With r²SCAN+rVV10, we obtain for monolayer PtSe2 on a polar monolayer of CuBiP2S6 (√3×√3 on 1×1 cells, rotated by 30°, the polar layer strained to fit, as the polar layer's dipole switches from away from PtSe2 to toward it) (remark: not checked against measurements) a ΔE/A of -1.67 meV Å⁻², a change in electrostatic potential difference (top vacuum minus bottom vacuum) of 0.607 V and a change in the interlayer electrostatic potential offset (mean over PtSe2 atoms minus mean over polar-layer atoms) of 0.346 V.
With HSE06-D3(BJ) on r²SCAN+rVV10 geometries, we obtain for monolayer GaSe on a polar monolayer of α-In2Se3-type In2Te3 (2×2 on √3×√3 cells, rotated by 30°, the polar layer strained to fit, as the polar layer's dipole switches from away from GaSe to toward it) (remark: not checked against measurements) a ΔE/A of 0.78 meV Å⁻² and a change in electrostatic potential difference (top vacuum minus bottom vacuum) of 1.995 V.
With rev-vdW-DF2, we obtain for an InS monolayer with the GaSe structure on polar monolayer In2S3 with the α-In2Se3 structure (1×1 on 1×1 cells, the polar layer strained to fit, as the polar layer's dipole switches from away from GaSe-type InS to toward it) (remark: not checked against measurements) a ΔE/A of 0.77 meV Å⁻², a change in electrostatic potential difference (top vacuum minus bottom vacuum) of 2.743 V and a change in the mean electrostatic potential at GaSe-type InS's atoms relative to the polar layer's of 1.324 V.
Calculations on single-layer WS2 stacked on polar single-layer CuInP2Se6 ((2×2) on (1×1), polar sheet strained to be commensurate, on flipping its out-of-plane polarisation from away to towards WS2) with rev-vdW-DF2 (remark: not checked against measurements; sensitive to the choice of valence shells) yield a ΔE/A of -1.54 meV Å⁻².